Mg5SSe4 (I4/mmm) by DFT-r2SCAN -> heat of formation -1.5 eV atom⁻¹
Zr2Ge (#140) by LAK (remark: doubtful: it includes the strain energy of another functional's geometry) -> heat of formation -0.7 eV atom⁻¹
ZrTi2Se6 (#164) by r2SCAN-L (remark: doubtful: it includes the strain energy of another functional's geometry) -> heat of formation -1.3 eV atom⁻¹
ordered Ta0.5Nb0.5W0.5Mo0.5 (#216) by PET-OMAD-S (machine-learned potential) -> heat of formation -0.1 eV atom⁻¹
ordered Cd0.25Zn0.75Se0.75Te0.25 (#8) by DFT-PBEsol -> heat of formation -0.5 eV atom⁻¹
Ga4Al3N7 (R3m) by DFT (LDA) (remark: doubtful: it includes the strain energy of another functional's geometry) -> heat of formation -1.2 eV atom⁻¹
ordered Hf0.75Ti0.25N (#25) by PET-OMAD-S (machine-learned potential) -> heat of formation -1.9 eV atom⁻¹
Pt2Si (#225) by DFT (LDA) -> heat of formation -0.7 eV atom⁻¹ [observed: Pt2Si (I4/mmm): formation enthalpy -213.4 kJ/mol]